DFT results

Q: What does GFN1-xTB (tight binding) give for SiGe [Pmm2, #25]?
A: The volume is 23.1 Å³ per atom.

Q: What does r²SCAN give for Y<sub>4</sub>MgZnS<sub>8</sub> [F-43m, #216] (uniaxially strained by +0.75% along [111])?
A: The volume is 24.2 Å³ per atom.